DFT results

clean W(110), surface W atom (bonded to 10 W, and to I of the adsorbate; level with the adsorbate-free surface's top heavy atom; one of 3 alike) beside reacted EtI (split into C2H5 (on W) and I (on W)), coverage 0.88 per nm² by r2SCAN+rVV10 (remark: other products may be lower) => shortest bond length W-W 2.69 Å, longest bond length W-W 3.20 Å, bond length W-I (to the adsorbate) 2.88 Å